Computed values

Calculations on an O atom (bonded to 3 In and 1 Zn; 1.88 Å from the defect) at an O vacancy (charge +2; the missing O was bonded to 2 In, 1 Ga and 1 Zn; nearest metals Zn at 1.9 Å, In at 2.3 Å, In at 2.5 Å, Ga at 2.5 Å and Ga at 3.6 Å) in non-crystalline In–Ga–Zn oxide with [In]:[Ga]:[Zn] = 10:1:1 with HSE06 on r²SCAN geometries (remark: such values missed their lab check; a learned potential made the glass) yield a ¹⁷O quadrupolar coupling constant C_Q of -3.26 MHz.
Calculations on an O atom (bonded to 2 In and 1 Zn; 3.21 Å from the defect) at an O vacancy (charge 0; the missing O was bonded to 3 In; nearest metals In at 1.8 Å, In at 1.9 Å, In at 2.7 Å, Zn at 3.0 Å and Zn at 3.3 Å) in non-crystalline In-Zn oxide of metal composition In:Zn = 1:1 with LAK on r²SCAN geometries (remark: such values missed their lab check; a learned potential made the glass) yield a ¹⁷O quadrupolar coupling constant C_Q of 3.60 MHz.
Calculations on an O atom (bonded to 3 In and 1 Zn; 3.44 Å from the defect) at an O vacancy holding one H (charge -1; as H on metal; the missing O was bonded to 3 In and 1 Zn; nearest metals In at 1.7 Å, Zn at 2.0 Å, Zn at 2.2 Å, Zn at 2.7 Å and Zn at 3.0 Å) in non-crystalline In-Zn oxide of metal composition In:Zn = 1:3 with DFT (r2SCAN) (remark: such values missed their lab check; a learned potential made the glass; it may ionize in a larger cell; metals trap two of the electrons, and in HSE06 such forms are almost never as stable as charge +1) yield a ¹⁷O quadrupolar coupling constant C_Q of -1.86 MHz and an asymmetry parameter of the nuclear quadrupole interaction of 0.28.
Calculations on an O atom (bonded to 2 In and 1 Ga at 1.81 to 2.18 Å) in low-density a-InGaZnO4 model with ρ = 5.24 g·cm⁻³ (defect-free, quenched sample 4) with HSE06 on r²SCAN geometries (remark: such values missed their lab check; a learned potential made the glass) yield a ¹⁷O quadrupolar coupling constant C_Q of 3.94 MHz.
Calculations on an O atom (bonded to 2 Ga and 1 Zn at 1.79 to 2.05 Å) in non-crystalline Ga-Zn oxide of metal composition Ga:Zn = 2:1 (defect-free, quenched sample 2) with DFT (r2SCAN) (remark: such values missed their lab check; a learned potential made the glass) yield a ¹⁷O quadrupolar coupling constant C_Q of 4.97 MHz and an asymmetry parameter of the nuclear quadrupole interaction of 0.58.
Calculations on an O atom (bonded to 3 Ga at 1.82 to 2.16 Å) in non-crystalline In–Ga–Zn oxide with [In]:[Ga]:[Zn] = 2:2:1 (defect-free, quenched sample 7) with LAK on r²SCAN geometries (remark: such values missed their lab check; a learned potential made the glass) yield a ¹⁷O quadrupolar coupling constant C_Q of 4.47 MHz.
With LAK on r²SCAN geometries, we obtain for an O atom (bonded to 3 In and 1 Ga; 2.61 Å from the defect) at an O vacancy (charge 0; the missing O was bonded to 3 In; nearest metals In at 1.8 Å, In at 2.0 Å, In at 2.6 Å, Ga at 3.4 Å and Ga at 4.0 Å) in non-crystalline In–Ga–Zn oxide with [In]:[Ga]:[Zn] = 1:2:1 (remark: such values missed their lab check; a learned potential made the glass; includes a lasting rearrangement of the glass) a ¹⁷O quadrupolar coupling constant C_Q of -2.94 MHz.
Calculations on an O atom (bonded to 3 Ga; 3.30 Å from the defect) at an O vacancy (charge 0; the missing O was bonded to 3 Ga; nearest metals Ga at 1.2 Å, Ga at 1.9 Å, Ga at 2.5 Å, Ga at 3.3 Å and Ga at 3.4 Å) in amorphous Ga2O3 (a-Ga2O3) with LAK on r²SCAN geometries (remark: such values missed their lab check; a learned potential made the glass; includes a lasting rearrangement of the glass) yield a ¹⁷O quadrupolar coupling constant C_Q of 5.17 MHz.
Calculations on an O atom (bonded to 2 In and 2 Zn; 3.18 Å from the defect) at interstitial H (charge -1; as H on metal; nearest metals In at 1.8 Å, Ga at 1.8 Å, Zn at 2.8 Å, Ga at 3.0 Å and In at 3.1 Å) in non-crystalline In–Ga–Zn oxide with [In]:[Ga]:[Zn] = 2:3:1 with DFT (r2SCAN) (remark: such values missed their lab check; a learned potential made the glass; usually not the lowest form at this charge) yield a ¹⁷O quadrupolar coupling constant C_Q of 2.55 MHz and an asymmetry parameter of the nuclear quadrupole interaction of 0.69.
With DFT (r2SCAN), we obtain for an O atom (bonded to 3 Ga; 3.82 Å from the defect) at interstitial H (charge -1; as H on metal; nearest metals Ga at 1.5 Å, Ga at 1.8 Å, Ga at 3.0 Å, Ga at 3.1 Å and Ga at 3.2 Å) in non-crystalline Ga-Zn oxide of metal composition Ga:Zn = 5:1 (remark: such values missed their lab check; a learned potential made the glass; usually not the lowest form at this charge) a ¹⁷O quadrupolar coupling constant C_Q of 4.43 MHz and an asymmetry parameter of the nuclear quadrupole interaction of 0.29.
With HSE06 on r²SCAN geometries, we obtain for an O atom (of a hydroxyl; neighbours Ga at 1.86 Å (which has 4 O), In at 2.19 Å (6 O); H at 0.992 Å; 0.99 Å from the defect) at an O vacancy holding two H (charge +2; as one H on metal and a hydroxyl; the missing O was bonded to 1 In and 2 Ga; nearest metals Ga at 1.7 Å, Ga at 2.2 Å, In at 2.4 Å, In at 3.2 Å and Ga at 3.4 Å) in non-crystalline In-Ga oxide of metal composition In:Ga = 3:1 (remark: such values missed their lab check; a learned potential made the glass; includes a lasting rearrangement of the glass; the sign means little, as η is near 1) a ¹⁷O quadrupolar coupling constant C_Q of 5.52 MHz and an asymmetry parameter of the nuclear quadrupole interaction of 0.77.
Calculations on an O atom (bonded to 3 In; 2.72 Å from the defect) at an O vacancy holding one H (charge +1; as H on metal; the missing O was bonded to 2 In and 2 Zn; nearest metals Zn at 2.2 Å, In at 2.2 Å, Zn at 2.6 Å, Zn at 2.6 Å and In at 2.7 Å) in amorphous In-Ga-Zn oxide (In:Ga:Zn = 5:1:6) with DFT (r2SCAN) (remark: such values missed their lab check; a learned potential made the glass) yield a ¹⁷O quadrupolar coupling constant C_Q of 3.20 MHz and an asymmetry parameter of the nuclear quadrupole interaction of 0.28.